Compound, Space group, Case, Method, Remark, Result
Ta₅₄Al₃₆N₁₀ in the amorphous state, -, melt-quenched, GGA-PBEsol, a learned potential made the glass, typical N–N nearest-neighbor distance 3.23 Å; typical distance from N to its nearest Al neighbor 2.98 Å; typical distance from N to its nearest Ta neighbor 2.08 Å; typical Al–Al nearest-neighbor distance 2.59 Å; typical distance from Al to its nearest Ta neighbor 2.68 Å; typical Ta–Ta nearest-neighbor distance 2.77 Å
"amorphous multicomponent oxide with In, Ga and Zn cations in a mole ratio of 1:4:1", -, "O atom (neighbours Ga at 1.88 Å (which has 4 O), Ga at 1.96 Å (5 O), Ga at 2.02 Å (5 O); 2.61 Å from the defect) at an O vacancy (charge +2; the missing O was bonded to 1 In and 2 Ga; nearest metals In at 1.8 Å, Ga at 2.2 Å, Ga at 2.5 Å, In at 3.2 Å and Ga at 3.5 Å)", HSE06 on r2SCAN geometries, such values missed their lab check; a learned potential made the glass; includes a lasting rearrangement of the glass, ¹⁷O quadrupolar coupling constant C_Q 7.67 MHz; electric field gradient asymmetry parameter 0.31
a free-standing (100) film of 6 cation layers cut from polar orthorhombic (Pca21) Hf0.5Zr0.5O2, -, "polar axis c, Hf and Zr in alternate planes, at +3% biaxial strain, bare", HSE06 on r2SCAN+rVV10 geometries, not checked against measurements; it may have no barrier to the lower form; only metastable; the k-mesh can miss a band edge, electron affinity from the bulk CBM at the positive polar surface 2.71 eV
amorphous Ga-Zn oxide (Ga:Zn = 2:1), -, "Ga atom (neighbours O at 1.82, 1.82, 1.84 and 1.97 Å; nearest metal Zn at 3.06 Å; 5.07 Å from the defect) at an O vacancy holding one H (charge 0; as H on metal; the missing O was bonded to 2 Ga and 1 Zn; nearest metals Ga at 1.8 Å, Zn at 2.0 Å, Ga at 2.4 Å, Ga at 2.6 Å and Zn at 3.2 Å)", LAK on r2SCAN geometries, not checked against measurements; a learned potential made the glass; it may ionize in a larger cell; the isotropic part lacks core polarization; this form is never the stable one in HSE06, ⁶⁹Ga isotropic hyperfine coupling constant 114 MHz; ⁶⁹Ga hyperfine tensor eigenvalue closest to zero 111 MHz; principal ⁶⁹Ga hyperfine coupling constant of intermediate magnitude 112 MHz; gallium-69 principal hyperfine parameter A of largest magnitude 121 MHz
zinc-blende Si₀.₅Ge₀.₅, -, "silicon-site nickel (Ni_{Si}), an ordered alloy, charge -2, spin 1, about C3v symmetry, nucleus: Ge with 1 Ni at 2.33 Å and 3 Si at 2.37 Å, 2.33 Å from the atom with the most spin", PBEsol on HSE06 geometries, not a gapped ground state in this method, N↑ − N↓ in the atom's Voronoi cell 0.090 electrons
α-cristobalite SiO2(101) with 4.9 single silanols per nm², -, "band of the O-H stretch of hydrogen-bonded OH bonded to Si (the lower in wavenumber of 2 such; one mode per cell) at the reacting site after the step Si-O-H* + HfCl4 → Si-O-HfCl3* + HCl (earlier: SiCl4 binds at O-H and loses Cl as HCl, then H2O replaces the grafted group's Cl with OH, releasing HCl (three times)), 1.6 nm² cell", rev-vdW-DF2, such values missed their lab check in r2SCAN+rVV10; the product may have lower forms, harmonic frequency 3220 cm^-1
amorphous phase of InGaZnO₄, -, "reaction Zn-O + H2S → Zn-SH + H-O of one molecule with one Zn-O bond, at one 1.97 Å bond picked for a low transition state and for a low product, with the attacked Zn bonded to 4 O, and the leaving O to 2 Zn and 2 In at angles of 84°, 113° and 166° to the bond", rev-vdW-DF2 on r2SCAN+rVV10 geometries, the same calculation in r2SCAN+rVV10 missed its lab check on reaction energies; a learned potential made the glass; other bonds change too; the search is unsure in glasses with a metal; the attacked bond doesn't fully break, ΔEr with respect to the isolated gas molecule and the empty glass host (exothermic if < 0) -0.04 eV
W at the Ir(111)/N-terminated wurtzite AlN(0001̄) coincidence interface, -, "one solute atom per 0.77 nm², matched at 4:3 surface cells, rotated by 30°, AlN strained by 1% and 1%", GGA-PBEsol, "not checked against measurements; an idealized interface, with no sites tried inside the AlN", "impurity segregation energy from substitutional solution in bulk iridium, energetically most favourable site (negative if bound) -0.10 eV"
α-quartz GeO₂, P3₁21, "defect pair of oxygen-site nitrogen and germanium-site phosphorus (N_{O}–P_{Ge}), charge 0, atom: P with 1 N at 1.54 Å and 3 O at 1.58 to 1.59 Å, part of the defect", PBEsol ΔSCF on r2SCAN geometries, "such values missed their lab check, which had only other elements", P 2p binding energy minus that of phosphorus substituting for germanium in charge state +1 -1.95 eV
diamond-cubic Ge, Fd3̄m, "defect pair of a substitutional gallium impurity and a substitutional antimony impurity (Ga_{Ge}–Sb_{Ge}), in its lowest form at each charge", DD-r2SCAN, -, "minimum principal component of the elastic dipole tensor for q = 0 (positive = expansive) 5.2 eV; median of the three elastic dipole tensor eigenvalues for the defect with charge 0 (positive when the crystal tends to expand) 5.5 eV; elastic dipole tensor, max. principal value (q = 0, > 0 for expansion) 5.5 eV"
defect complex of an oxygen vacancy and an added hydrogen atom near the a-ZrO₂/a-Al₂O₃ heterointerface, -, 5.4 Å into the amorphous ZrO2 from interface 1, HSE06 hybrid DFT, one site in one model; the passivant doesn't stay bonded at the defect; includes a wider rearrangement of the stack; this method missed its lab check, (+3/+1) charge transition level above the VBM of amorphous ZrO₂ 3.13 eV
reactant complex of the gas-phase abstraction MoH2(EtCp)2 + OH → MoH2(cyclo[C(CHCH3)CHCHCHCH])(EtCp) + H2O, -, doublet, ωB97X-D3(BJ), -, carbon–hydrogen distance for the bond that the reaction cleaves 1.10 Å; Mayer bond order for the carbon–hydrogen bond that undergoes cleavage in the reaction 0.90; d(O–H) for the bond formed by the reaction 2.32 Å; O-H Mayer bond order (bond formed by the reaction) 0.00
Br-terminated Si(100)-(2×1) (one Br per dimer atom), -, "reacted AlMe2Cl (split into CH3AlBrCl (with Br from the slab, with no bond to the surface) and CH3 (on Si)), coverage 0.85 per nm²", r2SCAN on r2SCAN+rVV10 geometries, other products may be lower, adsorbate-induced vacuum level shift relative to the adsorbate-free surface 0.42 eV
P_Si defect near the polar-face SiO₂/4H-SiC interface, -, "0.8 Å into the 4H-SiC from interface 1, the Si face, (0001), of 4H-SiC against SiO2", HISS, one site in one model; a metastable level in HSE06; the same calculation in HSE06 missed its lab check, "ε(+1/0) − E_VBM, 4H-SiC 3.55 eV; ε(0/-1) − E_VBM, 4H-SiC 2.92 eV"
N2H4 adsorbed on Ru(0001) precovered with 1.3 dmbd per nm², -, "1.59 nm² cell, dmbd: 2,3-dimethylbutadiene", rev-vdW-DF2, this method missed its lab check on clean surfaces, "surface binding energy of the adsorbate, Eb (negative if bound) -1.47 eV"
pristine Ta-terminated θ-TaN (0001) surface, -, "ordered monolayer of the phosphonic acid C12H27O3P (R-PO(OH)2 → RPO3H* + ½ H2, R = dodecyl), 3.84 molecules per nm², 2 per cell", rev-vdW-DF2, "a head's P has sunk onto the metal, so it's no plain phosphonate; a packing with broken molecules is lower, so the layer may not last; a proton has passed between the heads, so the equation gives their average form", number of gauche defects in the tails 0 per cell; average number of bonds to the surface 3 per molecule; average distance from the adsorbate's O to the surface Ta atoms it is bonded to 2.12 Å
La substituting for Hf paired with an O vacancy at the 180° domain wall on (110) in polar orthorhombic (Pca2₁) Hf₀.₅Zr₀.₅O₂, -, "with the tetragonal pattern reversed and the polar layers in register, cations ordered in planes that alternate along c, charge +1, defect at (0, 0, 0) and (0.25, -0.25, -0.25) of the non-polar parent's cell, 3-fold O site, one defect per 74 Å² of wall", r2SCAN on r2SCAN+rVV10 geometries, "not checked against measurements; the defect changes its form as the wall passes; uncorrected for its images' field, which can attract the wall", absolute value of the defect energy difference between the two domains 0.254 eV
Ir, Fm3̄m, "silver atoms randomly occupying iridium lattice sites, 2.9 per 100 lattice sites", r2SCAN on PBEsol geometries, -, DOS at EF 0.86 states/(eV atom)
gas-phase dissociative ionization e⁻ + Hf(vinyl)(NMe2)3 → Hf(vinyl)(NMe2)2 + NMe2⁺ (rearranged) + 2 e⁻, -, -, ωB97M-V//ωB97X-D3(BJ), not checked against measurements, thermodynamic threshold (T = 0 K) 9.96 eV
single-layer SnS-type SiGeSe₂ with upper Si/Se and lower Ge/Se atoms, -, relaxed from a polar start, DFT-LDA, not checked against measurements; another form is lower than the polar one, Z_eff per metal atom over its polar displacement 6.0 e
HfSiO4, I41/amd, "Ti on Hf's site, net spin 1 μB at charge -1 and 2 μB at charge -2", DD-r2SCAN, -, double acceptor level (-/2-) above Ev 6.94 eV; double acceptor level (-/2-) below Ec 1.64 eV
baddeleyite-type HfO₂, -, "defect pair of hafnium-site tantalum and hafnium-site yttrium (Ta_{Hf}–Y_{Hf}), charge +1, spin 1/2, about C1 symmetry, nucleus: Ta with 7 O at 1.90 to 2.20 Å, part of the defect, 3.71 Å from the atom with the most spin", PBEsol on HSE06 geometries, transition-metal guests' couplings missed their lab check; the isotropic part lacks core polarization, anisotropic hf constant b(¹⁸¹Ta) (defined by A∥ = a + 2b) 0.08 MHz
WH(O)₂Cl + H₂ → WH₂(O)₂ + HCl (gas-phase protonolysis), -, -, ωB97M-V//ωB97X-D3(BJ), -, Eckart tunneling correction factor for the highest transition state at 100 °C 0.87; Eckart tunneling correction factor for the highest transition state at 200 °C 0.88; Eckart tunneling correction factor for the highest transition state at 300 °C 0.89; Eckart tunneling correction factor for the highest transition state at 400 °C 0.90
aqueous reaction of water with the SnO₂ model cluster Sn(OH)₃-OSn(OH)₃ that breaks the Sn–O bond, -, "6 further explicit waters, in pure water, hydrolysis", ωB97M-V/SMD//B3LYP-D4, "this method missed its lab check; the change with temperature is unreliable; a structure keeps a stray imaginary mode; the metal has fewer neighbors than in many solids, so may react far more easily than its film; the metal may hold too few waters; ωB97M-V's barriers on metals are below measured ones; forms with a further bridge, which can be much lower, were left out", "Δ‡G at 80 °C (greatest increase from the reactants or any preceding local minimum) 58.1 kJ/mol; log10 k (Eyring, per bond, k in s⁻¹, 80 °C, pure water) 4.3; Δ‡G at 160 °C (greatest increase from the reactants or any preceding local minimum) 60.1 kJ/mol; log10 k (Eyring, per bond, k in s⁻¹, 160 °C, pure water) 5.7"
the aqueous cleavage of the Ge-Ge bond of Ge(GeH3)(OH)2-GeH3 (a cluster model of germanium) by HF2⁻, -, "1 further explicit water, etchant at 1 mol/L, associative path", ωB97M-V/SMD//B3LYP-D4, this method missed its lab check; the change with temperature is unreliable; with so few waters the barrier may be far off; ωB97M-V's barriers for Ge and SiGe are far above those from measured etch rates, Δ‡G at 80 °C (greatest increase from the reactants or any preceding local minimum) 121.7 kJ/mol; common logarithm of the transition-state theory (TST) rate per bond per second in 1 molar etchant at 80 °C -5.1
Zn2SnO4, P4122, interstitial Cr, r2SCAN meta-GGA, this charge state isn't settled, "nearest-neighbour Cr–O distance, charge state +5 1.63 Å; nearest-neighbour Cr–O distance, charge state +4 1.73 Å; nearest-neighbour Cr–O distance, charge state +3 1.90 Å"
Ni₃Si, Pm3̄m, "solute Na atoms, rich limits set by the pure elements or spontaneous vacancies, ignoring other compounds", RPBE on r2SCAN geometries, the same calculation in r2SCAN missed its lab check; this route is in doubt, "activation energy for Ni-vacancy-mediated diffusion at equilibrium under Ni-rich conditions, referenced to the most stable site 2.88 eV; activation energy for Ni-vacancy-mediated diffusion at equilibrium under Si-rich conditions, referenced to the most stable site 1.53 eV"
C2H4 adsorbed on bare GaAs(110), -, "coverage 0.74 per nm², intact", RPBE-D3//r2SCAN+rVV10, the same calculation in r2SCAN+rVV10 missed its lab check, "adsorption energy, negative when adsorption is favourable -0.36 eV"
Ga₂O₃ (amorphous), -, "Ga atom (with a share of the trapped electrons; neighbours O at 1.90, 1.94 and 2.01 Å; H at 2.07 Å; nearest metal Ga at 2.49 Å; 1.44 Å from the defect) at an O vacancy holding one H (charge -1; as H on metal; the missing O was bonded to 3 Ga; nearest metals Ga at 1.4 Å, Ga at 1.7 Å, Ga at 2.1 Å, Ga at 3.1 Å and Ga at 3.5 Å)", r2SCAN meta-GGA, such values missed their lab check; a learned potential made the glass; metals trap two of the electrons, ⁷¹Ga quadrupole coupling C_Q (eQV_zz/h) -26.5 MHz; electric field gradient asymmetry parameter 0.46
hydrogen interstitial (H_i) in a-In-Sn-Zn-O with In:Sn:Zn = 1:1:1, -, mean over sites, HSE06 (relaxed in HSE06) + transition-state theory with r2SCAN prefactors, "a learned potential made the glass; not checked against measurements; leaves out hops that are too fast for the theory, which lowers the mean", "order of magnitude (log10) of the per-second rate at which the proton moves to another O by its lowest-barrier hop at 100 °C, charge state +1 4.2; order of magnitude (log10) of the per-second rate at which the proton moves to another O by its lowest-barrier hop at 250 °C, charge state +1 6.8; order of magnitude (log10) of the per-second rate at which the proton moves to another O by its lowest-barrier hop at 400 °C, charge state +1 8.2"
"thermal ALD of TiSi₂ with TiF₄ precursor followed by SiH₂Cl₂ co-reactant on TiSi₂(021) (C49 phase, Si termination, a < c < b)", -, "doses: 10 Pa for 2 s then 100 Pa for 10 s, with 5 s purges", a mean-field microkinetic model on optB88-vdW//rev-vdW-DF2 (worse than guessing on published processes), "this model missed its lab check; some by-products' volatility is assumed; saturation is unsure, as dense layers rebuild the surface; no growth of TiSi2, with solid TiCl3 favoured; that may be false, as this functional puts deposition too far uphill; not yet steady", net growth per cycle (GPC) of Si at 100 °C 0.00 atoms/nm²; net growth per cycle (GPC) of Ti at 100 °C 0.0083 atoms/nm²
monoclinic ZrO2, P21/c, "Mg on Zr's site next to N on O's site, charge 0, spin 1/2, on the O site with 3 Zr at a mean 2.09 Å, about C1 symmetry, nucleus: Zr with 6 O at 2.11 to 2.22 Å and 1 N at 2.24 Å, 2.24 Å from the atom with the most spin", r2SCAN on HSE06 geometries, the isotropic part is numerically unsure by about 3 MHz; the isotropic part lacks core polarization; in a test radical the isotropic part was over 25% off the all-electron value, ⁹¹Zr isotropic hyperfine coupling constant 15.3 MHz